Computed values

With PBEsol, we obtain for NdCu2Ge2 (space group I4/mmm, no. 139) a computed bandgap energy of 0.00 eV.
With HSE06, we obtain for Ti$_6$PtAs$_2$ (space group P-62m) a computed bandgap energy of 0.00 eV.